HSE06 predicts that trigonal Pb2GeSe2Te (P3m1, no. 156) (on the lattice of Pb2SnSe2Te) has an average nearest-neighbour interatomic distance of 2.954 Å and an average Ge-site bond length (6 nearest neighbors) of 3.023 Å.

PBEsol predicts that trigonal In5AlP4As2 (P3m1, no. 156) (+1.6% biaxial strain in the (0001) plane) has a strain energy per atom of 5.486 meV atom⁻¹ and an average in-plane normal stress (+ tensile, − compressive) of 2.116 GPa.

LDA gives InGa3P3As (Amm2) (+0.5% uniaxial strain along [001]) a calculated E_gap of 0.69 eV.

r2SCAN gives tetragonal Ba2Al7Sn (P-4m2, no. 115) (on the lattice of Ba2Al7Ge) a calculated E_gap of 0.00 eV.

DD-r2SCANH gives rhombohedral AuScS2 (R-3m, no. 166) (on the lattice of AuAlS2) a calculated smallest direct gap of 2.575 eV.

r2SCAN+D3(BJ) predicts that monoclinic ordered InSe0.5S0.5 (Cm, no. 8) (-1% uniaxial strain along [010]) (remark: doubtful: two programs disagree under rev-vdW-DF2) has a unit-cell parameter c of 4.696 Å.

r2SCAN predicts that rhombohedral GaSb (R-3m, no. 166) (-1% uniaxial strain along [0001]) has a calculated E_gap of 0.30 eV. In experiments on unstrained GaSb (zincblende, F-43m), the band gap is 0.75 eV (300 K).

r2SCAN+D3(BJ) predicts that rhombohedral AgGaSSe (R3m, no. 160) has a cell volume per atom of 23.6 Å³ per atom.

PBEsol+D3(BJ) gives ZnCdO4 (P21/c) a v_L (polycrystal) of 6.030 km/s, a transverse wave speed c_T in a polycrystalline solid of 2.884 km/s and a θ_D from the mean sound velocity of 438.1 K.

r2SCAN gives hexagonal Nb6As5P (P-62m, no. 189) a cell volume per atom of 17.3 Å³ per atom.

EAM (force field) gives Ag5AuCu2 (I4/mmm) a stiffness matrix element C44 of 58.39 GPa, a Poisson's ratio (Hill) of 0.353, a v_L (polycrystal) of 3.938 km/s, a transverse wave speed c_T in a polycrystalline solid of 1.879 km/s and a θ_D from the mean sound velocity of 250.3 K.

PET-OMat-S (machine-learned potential) predicts that Hg5S2SeTe2 (C2/m) (on the lattice of Sn5S2SeTe2) (remark: without LO-TO splitting) has a highest optical phonon frequency at Γ of 202 cm^-1.